Calculated properties

## nitrogen on the oxygen site near the interface of a-Al2O3 on a-InGaZn4O7, 0.0 Å into the amorphous Al2O3 from interface 1, at a site bonded to 2 Al + 2 Zn, Fermi level at the VBM of amorphous InGaZn4O7, against N2 molecules and O2 molecules
HISS results
remark: one site in one model; not checked against measurements
formation energy of the defect with charge q = 0: 5.13 eV
formation energy of the defect with charge q = -1: 7.16 eV

## amorphous In-Ga-Zn oxide (In:Ga:Zn = 1:3:2), O atom (bonded to 3 Ga and 1 Zn at 1.90 to 2.15 Å), defect-free, quenched sample 8
r²SCAN with semicore states results
remark: such values missed their lab check; a learned potential made the glass
¹⁷O quadrupolar coupling constant C_Q: 2.85 MHz

## clean (11-20) surface of the 4H polytype of SiC, surface C atom (bonded to 3 Si, and to Si of the adsorbate; 0.1 Å above the adsorbate-free surface's top heavy atom) beside reacted SiCl4 (split into Cl3Si (on C and Si) and Cl (on Si)), θ = 0.93 nm⁻²
HSE06 ΔSCF on r²SCAN+rVV10 geometries results
remark: its lab check passed, but had no case like this; other products may be lower
C 1s binding energy (referenced to the vacuum level of the adsorbate-free surface, calibrated to one measured line): 289.13 eV
binding energy offset of the carbon 1s photoemission peak from the substrate's own peak: 1.23 eV

## hydroxylated (0001)-oriented α-Al2O3 slab with 5.1 singly coordinated and 5.1 bridging OH groups per nm², Cl atom (in BCl2; bonded to B; one of 2 alike) of reacted BCl3 (split into BCl2 (on O) and Cl (on Al)), θ = 0.73 nm⁻²
HSE06 ΔSCF on r²SCAN+rVV10 geometries results
remark: its lab check passed, but had no case like this; other products may be lower
Cl 2p3/2 binding energy (referenced to the vacuum level of the adsorbate-free surface, calibrated to one measured line): 204.88 eV

## wurtzite AlN with Be on 12.5% of the cation sites and Zr on 12.5% of the cation sites, stress-free, one quasi-random Al36Be6Zr6N48 cell
HSE06 on r²SCAN+rVV10 geometries results
remark: this method missed its lab check
theoretical VBM–CBM gap (counting any defect levels): 3.38 eV

## surface-fluorinated rutile-type SnO2(110) with an areal F density of 9.3 nm⁻², reaction Sn(Me2amd)* + F* + H(Me2amd)(g) → Sn(Me2amd)2* + HF(g) (Me2amd = N,N'-dimethylacetamidinate) at a top Sn atom (originally bonded to 5 O and 1 F), 1.29 nm² surface cell
rev-vdW-DF2//r²SCAN+rVV10 results
remark: not checked against measurements; a state may be metastable; sensitive to the slab's thickness
ligand-uptake reaction energy: 0.62 eV

## reaction Ru(cod)(CO)3* → Ru(CO)3* + cod* on Ru(0001) precovered with 1.3 cod per nm², 1.59 nm² cell, cod: 1,5-cyclooctadiene
RPBE//rev-vdW-DF2 results
remark: only an estimate, as no saddle converged
transition-state energy relative to the gas-phase reactant: 1.85 eV
coverage-induced shift of the transition-state energy from its clean-surface value, both relative to the gas phase: 0.97 eV

## vacuum-separated Hf0.5Zr0.5O2 (001) slab containing 6 cation planes and constructed from the non-centrosymmetric orthorhombic structure (space group Pca2_1), slab with 1 H2O taken up per side in a 26 Å² cell, c as the polar axis, Hf planes alternating with Zr planes, positive/negative faces defined as cut
r²SCAN+rVV10 results
remark: not checked against measurements; the film left that phase as it relaxed, and what it became depends on the search; sensitive to the arrangement of H; the k-mesh can miss a band edge
electron affinity of the positive polar surface: 2.22 eV
electron affinity χ of the negatively poled surface: 2.63 eV

## a-InGaZnO4 (6.9 OH/nm²), surface O atom (bonded to Ga, and to W of the adsorbate; 0.2 Å below the adsorbate-free surface's top heavy atom; one of 2 alike) beside the adsorbed product of the step O-H* + O-WF5* → (O)2WF4* + HF (earlier: WF6 binds at O-H and loses F as HF), θ = 0.86 nm⁻²
PBEsol ΔSCF on r²SCAN+rVV10 geometries results
remark: its lab check passed, but had no case like this; one small patch, and a learned potential made the glass; the surface is metastable, as it has a lower form; the product may have lower forms
O 1s binding energy (referenced to the vacuum level of the adsorbate-free surface, calibrated to one measured line): 536.59 eV
binding energy offset of the oxygen 1s photoemission peak from the substrate's own peak: 1.95 eV

## unsupported (10-11) film of hexagonal (P-3m1) La2O3, 6 cation layers thick, 2×1 slab supercell, top and bottom each binding 3 H2O per 55 Å² cell, (hkl) in the 3.9 × 3.9 × 6.1 Å setting
r²SCAN+rVV10 results
remark: not checked against measurements
average bond length in cation layer 1 from the surface (averaged over both surfaces): 2.459 Å
average bond length in cation layer 2 from the surface (averaged over both surfaces): 2.442 Å
average bond length in cation layer 3 from the surface (averaged over both surfaces): 2.449 Å

## m-zirconia, O_i-Ge_Zr complex, charge +1, spin 1/2, about C1 symmetry, nucleus: O with 1 O at 1.32 Å and 2 Zr at 2.21 to 2.84 Å, part of the defect and with the most spin
r²SCAN on HSE06 geometries results
spin-up minus spin-down electron count in the atom's Voronoi cell: 0.430 electrons

## amorphous indium gallium zinc oxide with an atomic ratio of In:Ga:Zn = 1:1:2, Zn atom (neighbours O at 1.86, 1.86 and 1.87 Å; nearest metal Zn at 2.93 Å; 2.38 Å from the defect) at an O vacancy (charge +2; the missing O was bonded to 1 Ga and 2 Zn; nearest metals Zn at 2.4 Å, Zn at 2.5 Å, Ga at 3.0 Å, Zn at 3.1 Å and Ga at 3.3 Å)
DFT (r2SCAN) results
remark: such values missed their lab check; a learned potential made the glass
⁶⁷Zn quadrupolar coupling constant C_Q: 61.5 MHz
quadrupolar asymmetry: 0.05

## clean (0001) surface of rhenium with adsorbed chlorotrimethylsilane, coverage 0.95 per nm², reacted: split into SiC3H9 (on Re) and Cl (on Re), 1 Si-Cl bond opened
r²SCAN+rVV10 results
remark: this method missed its lab check; other products may be lower
energy change on reactive adsorption of the gas-phase molecule (negative if exothermic): -2.17 eV

## non-crystalline In-Ga oxide of metal composition In:Ga = 1:1, O atom (bonded to 2 In and 1 Ga at 1.80 to 2.10 Å), quenched structure 6, no defects
LAK on r²SCAN geometries results
remark: such values missed their lab check; a learned potential made the glass
¹⁷O quadrupolar coupling constant C_Q: 3.48 MHz

## monoclinic HfO2 (P21/c), In on Hf's site next to Y on Hf's site, charge -1, spin 1/2, about C1 symmetry, nucleus: O with 4 Hf at 2.14 to 2.26 Å, 2.69 Å from the atom with the most spin
PBEsol on HSE06 geometries results
remark: this charge is never the stable one
¹⁷O isotropic hyperfine coupling constant: -1.86 MHz
axial component of the ¹⁷O hyperfine tensor, (A∥ − A_iso)/2: -5.64 MHz
electric quadrupole interaction constant eQV_zz/h of O-17: 0.71 MHz
spin-up minus spin-down electron count in the atom's Voronoi cell: 0.033 electrons

## Cl loss from adsorbed CoCl2 to give CoCl* and Cl* on the Al/Co termination of CoAl(110) after preadsorption of 5.5 C2H5/nm², surface cell area 0.91 nm²
harmonic transition-state theory on r²SCAN+rVV10//rev-vdW-DF2 results
remark: the same calculation in rev-vdW-DF2 missed its lab check on clean surfaces' barriers; the energy of spin polarization is rev-vdW-DF2's; the layer rearranges into a higher form than its reference, and a lower one may exist; the saddle has no imaginary mode on a rigid slab; the search may have missed a lower arrangement of the layer; the slab's lower magnetic state isn't used; may be off by tenths of an eV, from the treatment of spin
log10(kf/s⁻¹) at 200 °C: 11.6
log10(kf/s⁻¹) at 300 °C: 11.8
log10(kf/s⁻¹) at 400 °C: 11.9

## SiMe3Cl adsorbed on Pt(111), with a quarter layer of O in fcc hollows (2×2), coverage 0.94 per nm², reacted: split into SiC3H9 (on O) and Cl (on Pt), 1 Si-Cl bond opened
r²SCAN+rVV10 results
remark: not checked against measurements; other products may be lower
energy change on reactive adsorption of the gas-phase molecule (negative if exothermic): -1.35 eV

## the aqueous cleavage of the Si-H bond of Si(SiH3)(SnH3)(OH)-H (a cluster model of SiGeSn) by HF2⁻, 3 further explicit waters, etchant at 1 mol/L, associative path
B3LYP-D4/C-PCM results
remark: this method missed its lab check
ΔG(lower → upper point) at T = 25 °C using the barrier-determining pair from ωB97M-V: 71.6 kJ mol⁻¹

## layered hexagonal (held flat) Zn0.67Mg0.33O with Se on 2.08% of the anion sites, fully relaxed Zn32Mg16O47Se supercell, one special quasi-random structure
r²SCAN+rVV10 results
effective coordination number around Se: 4.9
average length of bonds to Se: 2.349 Å

## hydroxylated α-cristobalite SiO2(101) (single silanols, 4.9 OH/nm²), C atom (in a molecule with no bond to the surface; bonded to 3 H and N; one of 4 alike) of intact adsorbed Mo(NtBu)2(NMe2)2, θ = 0.61 nm⁻²
PBEsol ΔSCF on r²SCAN+rVV10 geometries results
remark: its lab check passed, but had no case like this
C 1s binding energy (referenced to the vacuum level of the adsorbate-free surface, calibrated to one measured line): 291.17 eV

## hydroxylated β-Ga2O3(010) at a terminal OH coverage of 5.8 nm⁻² and a bridging OH coverage of 5.8 nm⁻², Mo atom (bonded to 6 F, and to O of the surface) of intact adsorbed MoF6, θ = 0.73 nm⁻²
PBEsol ΔSCF on r²SCAN+rVV10 geometries results
remark: its lab check passed, but had no case like this; its calibration, in a metal, may not carry over; at best metastable, as a reacted form is lower; a bond of the surface opens; less sure, as electrons probably drifted into a level that the hole pulls down; functionals disagree widely; less sure for a transition metal in a compound
Mo 3d5/2 binding energy (referenced to the vacuum level of the adsorbate-free surface, calibrated to one measured line): 238.93 eV

## Al(CH3)2Cl* → Al(CH3)2* + Cl* step on Al/Sc-terminated Al3Sc(111) carrying 2.5 preadsorbed N,N'-dimethylacetamidinate (Me-amd) ligands per nm², 2.03 nm² cell, Me-amd: N,N'-dimethylacetamidinate
harmonic transition-state theory on optB88-vdW//rev-vdW-DF2 results
remark: the same calculation in rev-vdW-DF2 missed its lab check on clean surfaces' barriers; may be too fast, as any rise to the separated fragments isn't counted
log10(kf/s⁻¹) at 200 °C: 8.7
log10(kf/s⁻¹) at 300 °C: 9.3
log10(kf/s⁻¹) at 400 °C: 9.8
log10(reaction probability per collision from the gas) at 300 °C, site blocking by the layer ignored: 0.0

## 3-atom Pd cluster on bare C54-TiSi2(001), most stable structure found, including reactions with the surface
DFT (PBEsol) results
remark: the same calculation in r2SCAN+rVV10 missed its lab check; may include a change of the surface itself; it reacts with the surface, and a lower structure may well be missing; the thin slab distorts; the surface is metastable, as it has a lower form
per-atom dissociation energy of the supported cluster into isolated adatoms: -0.21 eV
formation energy per metal atom (reference: bulk metal): -0.79 eV
Eb = (E_slab + n E_atom − E_cluster/slab)/n: 5.23 eV

## Ti at the Σ19 (331)[1-10] symmetric tilt CSL boundary in fcc Al, substitutional (Al replaced), solute loading 5.75 atoms per nm²
r²SCAN + Landauer transport results
remark: this method missed its lab check on pure metals' clean boundaries; may not be converged
added area-specific resistance vs. the undoped boundary: 0.698 fΩ m²
resistance–area product (RA): 1.07 fΩ m²
R̄: 59.5 %
G/A (Landauer): 0.5555 ×10¹⁵ S/m²

## bond-breaking step CH3CH2OH* → CH3CH2O* + hydrogen adatom on iridium (111) with a preadsorbed CH2CHCH2 density of 2.9 nm⁻², surface cell area 1.03 nm²
rev-vdW-DF2 results
remark: this method missed its lab check on clean surfaces' barriers; any barrier to entering the layer is left out
transition-state energy relative to the gas-phase reactant: 0.06 eV

## non-crystalline Ga-Zn oxide of metal composition Ga:Zn = 1:5, O atom (neighbours Ga at 1.90 Å (which has 4 O), Zn at 1.96 Å (4 O), Zn at 1.98 Å (4 O), Zn at 2.36 Å (5 O)), quenched structure 4, no defects
r²SCAN ΔSCF results
remark: not checked against measurements; a learned potential made the glass
O 1s XPS binding energy shift vs. the mean over O atoms in the defect-free film: 0.37 eV

## vitreous La2Si2O7, reaction Si-O + HBr → Si-Br + H-O of one molecule with one Si-O bond, at one 1.61 Å bond chosen for a low-energy saddle point, where the Si under attack has 4 O neighbours and the leaving O has 1 Si and 2 La, its other bonds lying at 97° and 113° to this one
r²SCAN+rVV10 results
remark: this method missed its lab check on reaction energies; a learned potential made the glass; other bonds change too; the search is unsure in glasses with a metal; the molecule splits at another bond first; the attacked bond doesn't fully break
reaction free energy (25 °C, 1 bar of each gas): 0.82 eV
reaction free energy (400 °C, 1 bar of each gas): 1.42 eV
reaction free energy (900 °C, 1 bar of each gas): 2.18 eV

## the third intermediate in the aqueous cleavage of the B-N bond of B(NH2)2-NHB(NH2)2 (a cluster model of boron nitride) by HF with H3O⁺, 3 further explicit waters, etchant at 1 mol/L, its parts already together, associative path; at this point: adduct
B3LYP-D4/C-PCM results
B–N distance to the leaving group: 1.572 Å
B-F bond length (entering group): 1.402 Å
∠(new ligand–central atom–leaving group): 109 degrees

## palladium silicide (P-62m), brittle cleavage parallel to the (10-10) crystallographic plane, Fe2P-type structure, cleaved across a 1.49 Å interplanar gap, Pd+Si-terminated on one face and Pd-terminated on the other
DFT (r2SCAN) results
remark: not checked against measurements
ideal work of separation W_sep to create two unrelaxed surfaces: 3.75 J m-2
maximum traction under rigid separation: 24.5 GPa
opening δ at σ_max: 0.6 Å
rigid decohesion energy per bond crossing the cleavage plane: 0.53 eV

## surface reaction CH3OH* → CH3* + OH* on Rh(111) precovered with 1.9 (Cp)/nm², surface cell area 1.57 nm²
harmonic transition-state theory on rev-vdW-DF2 results
remark: this method missed its lab check on clean surfaces' barriers; a lower path, on which other bonds change too, may exist
log10(kf/s⁻¹) at 200 °C: -8.4
log10(kf/s⁻¹) at 300 °C: -4.8
log10(kf/s⁻¹) at 400 °C: -2.3
log10 of the reverse rate coefficient in s⁻¹ per surface site at 300 °C, for unit coverages of the reacting species: -6.1
log10(reaction probability per collision from the gas) at 300 °C, site blocking by the layer ignored: -15.6

## the gas-phase ligand exchange Pt(MeCp)(CH3)3 + GeH4 → PtH(MeCp)(CH3)2 + GeH3CH3
r²SCAN-D4//ωB97X-D3(BJ) results
remark: not checked against measurements
enthalpy change of the reaction at 298 K: -39.4 kJ mol⁻¹

## Al1 Ga1 Sb2 (P-4m2), C_Ga, alloy with an ordered atomic arrangement
G0W0@r²SCAN + r²SCAN+rVV10 relaxation energies results
remark: spin-orbit coupling matters here, and is left out; not converged with the cell's size; not checked against measurements
charge-state transition level (0/1-) referenced to the VBM: 0.97 eV